Simulation summary

With TASK, we obtain for an H interstitial near the Al2SiO5/GaN(0001) interface (depth 2.3 Å in amorphous Al2SiO5 from interface 2 (N-polar (000-1) GaN/a-Al2SiO5), q = +1: bonded to 2 O, q = -1: bonded to 1 Al) (remark: one site in one model; a metastable level in HSE06; the H stays a proton, with its electrons on the stack's own atoms; the same calculation in HSE06 missed its lab check) an energy of the 0/-1 transition level relative to the valence-band edge of GaN of 0.58 eV.
Calculations on an O atom (bonded to 1 In and 3 Zn at 1.98 to 2.09 Å) in a-InGaZnO (In:Ga:Zn = 1:3:6) (pristine, quenched model 8) with r2SCAN with semicore states (remark: such values missed their lab check; a learned potential made the glass) yield a ¹⁷O C_Q of 1.33 MHz.
With RPBE ΔSCF on r2SCAN+rVV10 geometries, we obtain for a surface Ti atom (bonded to 8 Si, and to C of the adsorbate; 0.1 Å below the adsorbate-free surface's top heavy atom; one of 2 alike) beside reacted CF2 (split into CF (on Si and Ti) and F (on Ti)) on pristine (001) facet of C54-type TiSi2 (surface concentration Γ = 0.64 nm⁻²) (remark: its lab check passed, but had no case like this; the thin slab distorts; the surface is metastable, as it has a lower form; other products may be lower) a XPS chemical shift of Ti 2p3/2 from the substrate component of 0.40 eV.
Calculations on an N atom (bonded to 4 Ga at 1.94 to 1.96 Å; 3.2 Å from the defect's centre; 3.5 Å into the GaN from the interface at the N face (000-1) of GaN) at an N vacancy (charge 0; spin moment 1 μB; 3.6 Å into the GaN from the interface at the N face (000-1) of GaN) in a stack of coherently strained Al0.25Ga0.75N on GaN(0001) with HSE06 (remark: one small model of the interface; the alloy is an ordered stand-in) yield a net charge on N from ground-state IAO population analysis of -0.85 e.
With r2SCAN+rVV10, we obtain for the band of the Mo-O stretch of O bonded to two Cu and Mo (one mode per cell) at the reacting site after the step MoO2Cl2 → MoO2Cl* + Cl* on clean Cu(110) (cell area 1.1 nm²) (remark: not checked against measurements; the product may have lower forms) an IIR per cell (E ⊥ surface) of 1.6 km/mol.
Calculations on the post-reactive complex for RuO(CH3)2F2 + Al(CH3)3 → RuO(CH3)3F + Al(CH3)2F (ligand exchange, gas phase) (singlet state) with PBE0-D3(BJ)//ωB97X-D3(BJ) (remark: not checked against measurements) yield a 298 K enthalpy referenced to the isolated reactants of -264.3 kJ mol⁻¹.
Calculations on ZrF4/SiCl4/H2 thermal ALD of ZrSi2 on the Si-terminated ZrSi2(021) surface (axes c < a < b) (doses: 10 Pa for 2 s then 100 Pa for 10 s then 100 Pa for 10 s, with 5 s purges) with a mean-field microkinetic model on r2SCAN+rVV10//rev-vdW-DF2 (worse than guessing on published processes) (remark: this model missed its lab check; some by-products' volatility is assumed; no growth of ZrSi2; that may be false, as this functional puts deposition too far uphill; not yet steady) yield a net Si atom uptake per ALD cycle at 300 °C of 0.00 atoms/nm² and a net Zr atom uptake per ALD cycle at 300 °C of 0.00 atoms/nm².
With r2SCAN on HSE06 geometries, we obtain for an Os-on-Zr substitution in m-ZrO2 (charge +2, spin 1, about C1 symmetry, nucleus: Zr with 7 O at 2.04 to 2.27 Å, 3.46 Å from the atom with the most spin) an integrated spin magnetization in the atom's Voronoi volume of 0.005 electrons.
With r2SCAN on HSE06 geometries, we obtain for B on Si's site next to P on Si's site in HfSiO4 (I41/amd) (charge -1, spin 1/2, about C1 symmetry, nucleus: O with 1 P at 1.60 Å and 2 Hf at 2.21 to 2.27 Å, 1.6 Å from the atom with the most spin) (remark: this charge is never the stable one; in a test radical the isotropic part was over 25% off the all-electron value) a ¹⁷O isotropic hyperfine coupling constant of -22.3 MHz and an axial component of the ¹⁷O hyperfine tensor, (A∥ − A_iso)/2 of -4.36 MHz.
With rev-vdW-DF2, we obtain for the reaction Mo(HN(CH3)2)(N(CH3)2)3N* → Mo(N(CH3)2)3N* + HN(CH3)2* on Mo/N-terminated β-Mo2N(001) (remark: this method puts whole depositions too far uphill) a reaction energy at infinite separation of the adsorbed species of -1.65 eV.
With PBE0-D3(BJ)/SMD//B3LYP-D4, we obtain for the wet-etch step in which aqueous HF2⁻ breaks the Sn-O bond of the SnO2 cluster model Sn(OH)F2-OSn(OH)3 (3 additional explicit water molecules, 1 M etchant, pathway in which the metal first binds the incoming group) (remark: this method missed its lab check; includes the metal's uptake of water; the metal may hold too few waters; forms with a further bridge, which can be much lower, were left out) a ΔG(separated reactants → reactant complex) at 25 °C of -124.6 kJ mol⁻¹, an activation free energy ΔG‡ from the isolated reactants to TS1 at 25 °C (H transfer with formation of the Sn-F bond) of -89.0 kJ mol⁻¹, a free-energy difference at 25 °C (first intermediate, with the bond intact and a non-water entering group attached to the metal, minus separated reactants) of -155.4 kJ mol⁻¹, a Gibbs energy of the second transition state relative to the separated reactants (Sn-F forms, Sn-O breaks and H transfer, 25 °C) of -81.9 kJ/mol, a Gibbs free energy change at 25 °C from the separated reactants to the second intermediate, with the bond intact and a new non-water ligand on the metal center of -171.6 kJ mol⁻¹ and a Gibbs energy of the third transition state relative to the separated reactants (Sn-O forms and Sn-O breaks, 25 °C) of -85.8 kJ/mol.
Calculations on Al on Ge's site next to P on Ge's site in alpha-quartz GeO2 (P3121) (charge +1, spin 1/2, about C1 symmetry, nucleus: P with 4 O at 1.52 to 1.55 Å, part of the defect, 4.12 Å from the atom with the most spin) with HSE06 (remark: HSE06, which gave the structure, may spread the hole too far) yield an integrated spin magnetization in the atom's Voronoi volume of 0.000 electrons.
With r2SCAN on r2SCAN+rVV10 geometries, we obtain for a C atom (bonded to H and 2 C; one of 9 alike) of intact adsorbed Mo(C6H6)2 on 0.25 ML O(hcp)/Ru(0001)-(2×2) (surface concentration Γ = 0.99 nm⁻²) (remark: partly dissociated, with a bond stretched by over 18%; at best metastable, as a reacted form is lower; a bond of the surface opens) a ground-state partial charge on C from Bader analysis of 0.01 e, a final-state Bader charge of C, including the core-hole charge of -1.27 e, a Bader electrons gained by the adsorbate upon core-hole creation (overestimates the charge transfer) of 0.87 and an initial-state ΔBE(C 1s) range across like atoms (max − min) of 0.37 eV.
With HSE06, we obtain for a F-on-O substitution complexed with a N-on-O substitution in θ-Al2O3 (charge -1, spin 1/2, on the O site with 3 Al at a mean 1.83 Å and the O site with 4 Al at a mean 1.93 Å, about C1 symmetry, nucleus: O with 4 Al at 1.80 to 1.98 Å, 1.8 Å from the atom with the most spin) (remark: this charge is never the stable one) a principal component of A(¹⁷O) with the smallest absolute value of -69.4 MHz, a principal component of A(¹⁷O) with the second-largest magnitude of -69.8 MHz, an oxygen-17 hyperfine interaction tensor eigenvalue farthest from zero of -83.9 MHz and a core correction A1c to the ¹⁷O Fermi-contact hyperfine coupling of 2.27 MHz.
Calculations on a free-standing 1.69 nm thick (110) film of Al2Sc (Fd-3m) (13 atomic layers, both faces Al-terminated, 300 K, current along [1-10], by projection on atomic spheres) with r²SCAN yield a relative contribution of atomic layer 7 from the top (aluminum) to the ballistic conductance of 1.0 %.
With r2SCAN ΔSCF on HSE06 geometries, we obtain for a Si atom (bonded to 1 O at 1.67 Å, 1 Si at 2.38 Å and 1 Ge at 2.43 Å; 1.4 Å from the defect's centre; 0.6 Å into the Si0.5Ge0.5 from the interface) at an O vacancy (charge 0; 0.2 Å into the Si0.5Ge0.5 from the interface) in a stack of SiO2 on Si0.5Ge0.5(001) biaxially strained to the Si lattice constant (remark: atoms' shifts narrowly missed their lab check; one small model of the interface; the alloy is an ordered stand-in; the frozen core made Si's shifts 12% too large in test molecules) a defect-induced shift in the Si 2p binding energy of the same atom of -0.72 eV.
With harmonic transition-state theory on rev-vdW-DF2, we obtain for the Co(0001) surface reaction Co(acac)3* + O* → Co(CH3C(O)CHC(CH2)O)(acac)2* + OH* (acac: acetylacetonate) (remark: this method missed its lab check on barriers; the barrier may be far too high, as the path may not begin at the reactant's lowest pose; only an estimate, as no saddle converged) a base-10 logarithm of the per-site forward rate constant in s⁻¹ at 200 °C and unit coverages of 3.2, a base-10 logarithm of the per-site forward rate constant in s⁻¹ at 300 °C and unit coverages of 4.9, a base-10 logarithm of the per-site forward rate constant in s⁻¹ at 400 °C and unit coverages of 6.1 and a log10 of the reverse rate constant in s⁻¹ at 300 °C, per site at unit coverages of 5.2.
Calculations on the reaction Ir(MeCp)* → Ir(cyclo[C(CH2)CHCHCHCH])* + H* on Ir(100) with harmonic transition-state theory on optB88-vdW//rev-vdW-DF2 (remark: the same calculation in rev-vdW-DF2 missed its lab check on barriers; the barrier may be too low, as DFT didn't follow the whole path) yield a base-10 logarithm of the forward reaction rate constant in s⁻¹ at 200 °C of 4.9, a base-10 logarithm of the forward reaction rate constant in s⁻¹ at 300 °C of 6.0 and a base-10 logarithm of the forward reaction rate constant in s⁻¹ at 400 °C of 6.8.
Calculations on P on O's site in rhombohedral BaTiO3 (R3m) (in the growth that favours it most, with chemical potentials relative to the elements of -0.36 eV for P and -4.17 eV for O) with r2SCAN with HSE06 band edges (remark: an unsure finite-size correction; not checked against measurements) yield a defect formation energy ΔHD,q (q = +7, EF = EV) of -12.65 eV, a defect formation energy ΔHD,q (q = +5, EF = EV) of -9.37 eV and a formation energy (EF = Eg/2) of 0.52 eV.
Calculations on a Cu-on-Ga substitution complexed with a N-on-As substitution in GaAs (defect charge of -2) with r²SCAN (remark: such values missed their lab check; one k-point can split like atoms by about 0.3 eV) yield an As 3d core-electron binding energy shift ΔCEBE referenced to defect-free bulk (initial-state model, mean of 3 atoms at a distance of 3.1 Å from the defect centre) of -0.89 eV, an As 3d core-electron binding energy shift ΔCEBE referenced to defect-free bulk (initial-state model, mean of 5 atoms at a distance of 4.0 Å from the defect centre) of -0.42 eV and an As 3d core-electron binding energy shift ΔCEBE referenced to defect-free bulk (initial-state model, mean of 3 atoms at a distance of 4.7 Å from the defect centre) of -0.41 eV.
Calculations on the gas-phase dissociative electron attachment e⁻ + Ge(dmae)2 → Ge(dmae) + dmae⁻ (dmae: 2-dimethylaminoethoxo) with B2GP-PLYP-D3(BJ)//ωB97X-D3(BJ) (remark: not checked against measurements) yield an Eth (thermochemical, 0 K) of 2.44 eV.
With ωB97M-V/SMD//B3LYP-D4 with 12 explicit outer waters, we obtain for the monoanion [Sb(C6H4O7)(H2O)2]⁻ in water solution (roughly square pyramidal, singlet, ligand bound by 1 alcohol O and 2 carboxyl O; ligand, in any protonation state: citrate) a combined IAO charge of all outer-sphere H2O molecules of -0.08 e.
With PBE0-D3(BJ) on r2SCAN+rVV10 geometries, we obtain for the reaction Si-N + HCl → Si-Cl + H-N of one molecule with one Si-N bond in Hf2Si2O5N2 (amorphous) (mean value for 3 representative bonds) (remark: the same calculation in r2SCAN+rVV10 missed its lab check on reaction energies; a learned potential made the glass; the search is unsure in glasses with a metal; many such bonds gave no path; at some sites the attacked bond doesn't fully break) a ΔE_rxn (vs. free molecule + empty glass, negative = favourable) of 0.69 eV.
Calculations on an O atom (bonded to 2 Ga at 1.79 to 1.81 Å) in amorphous oxide of Ga and Zn in the atomic ratio 5:1 (pristine, quenched model 3) with r2SCAN with semicore states (remark: such values missed their lab check; a learned potential made the glass) yield a ¹⁷O C_Q of -5.56 MHz.
With DD-PBE0 on HSE06 geometries, we obtain for a Li-on-Zn substitution complexed with an interstitial F atom in InGaZnO4 (P2/m) (Ga and Zn ordered in rows, charge -1, spin 1/2, about C1 symmetry, nucleus: Ga with 4 O at 1.82 to 1.87 Å, 1.82 Å from the atom with the most spin) a ⁶⁹Ga quadrupolar coupling constant CQ of -15.1 MHz and an integrated spin magnetization in the atom's Voronoi volume of -0.008 electrons.
Calculations on an O atom (bonded to C; accepting an H bond from O) of intact adsorbed acetylacetone (enol) on hydroxylated wurtzite ZnO(0001) (5.6 bridging OH/nm²) (surface concentration Γ = 0.92 nm⁻²) with r2SCAN on r2SCAN+rVV10 geometries (remark: the slab has an unscreened polarization field; at best metastable, as a reacted form is lower; a bond of the surface opens) yield a ground-state partial charge on O from Bader analysis of -1.24 e, a final-state Bader charge of O, including the core-hole charge of -0.74 e and a Bader electrons gained by the adsorbate upon core-hole creation (overestimates the charge transfer) of 0.26.
With r2SCAN+rVV10 on r2SCAN geometries, we obtain for Mo_i in amorphous As2Se3 (+1 charge state, average over supercells) (remark: the same calculation in r2SCAN missed its lab check; a learned potential made the glass; a saddle is unconfirmed; the guest binds to a flaw of the glass in some cells; a lower path may be missing; an electronic state is unsure) an Em for migration 10 Å away from the lowest-energy site of 2.88 eV.
With LAK on r2SCAN geometries, we obtain for an O atom (bonded to 3 In and 1 Zn; 3.34 Å from the defect) at an O vacancy (charge +2; the missing O was bonded to 4 In; nearest metals In at 2.0 Å, In at 2.3 Å, In at 2.5 Å, In at 2.6 Å and In at 3.1 Å) in a-InGaZnO (In:Ga:Zn = 4:1:1) (remark: such values missed their lab check; a learned potential made the glass; includes a lasting rearrangement of the glass) a ¹⁷O C_Q of 1.02 MHz.
Calculations on the band of the Si-O stretch of O bonded to Hf and Si (the higher in wavenumber of 2 such; one mode per cell) at the reacting site after the step (O)2Hf(NEtMe)2* + H2O → (O)2Hf(NEtMe)(OH)* + HNEtMe (earlier: Hf(NEtMe)4 binds at O-H and loses NEtMe as HNEtMe, then the grafted group loses NEtMe as HNEtMe to another O-H) on amorphous SiO2 with 4.1 OH per nm² (1.5 nm² cell) with r2SCAN+rVV10 (remark: one small patch, and a learned potential made the glass; the product may have lower forms) yield a mean internuclear distance r of the bonds taking part in the stretch of 1.605 Å, a bond-parallel Cartesian force constant k∥ between the two bonded atoms of 26.8 eV/Å² and a proportion of the band due to the named motion of 42 %.
With rev-vdW-DF2, we obtain for the band of the wag of CH2 bonded to C and three Mo (mixed with the wag of CH2 bonded to C and two Mo; one mode per cell) at the reacting site after the step Et* → CH2=CH2* + H* (earlier: Et is adsorbed alone) on clean Mo(110) (cell area 1.1 nm²) (remark: not checked against measurements; the product may have lower forms) an IIR per cell (E ⊥ surface) of 0.0 km/mol.
With r2SCAN+rVV10, we obtain for a wurtzite Al0.86B0.14N(0001) film sandwiched between Ta-terminated TaN(111) electrodes under short-circuit conditions (8 cation monolayers, zigzag-chain minority-cation order, rs-TaN epitaxially strained to the film, single-domain state) (remark: not checked against measurements; an interface reacted) an out-of-plane polarization at the film center normalized to the bulk value of 101 %.
With r2SCAN-D4/SMD//B3LYP-D4, we obtain for the aqueous cleavage of the Sc-O bond of Sc(OH)F(H2O)-OSc(OH)2(H2O) (a cluster model of Sc2O3) by OH⁻ (3 further explicit waters, etchant at 1 mol/L, hydrolysis) (remark: this method missed its lab check; the metal has fewer neighbors than in many solids, so may react far more easily than its film; the metal may hold too few waters; ωB97M-V's barriers on metals are below measured ones; forms with a further bridge, which can be much lower, were left out) a maximum Gibbs energy rise from the reactants or any minimum to a later transition state at 25 °C of 32.2 kJ mol⁻¹ and a log10 of the reaction rate per bond in 1/s from the Eyring equation at 25 °C with 1 M etchant of 7.2.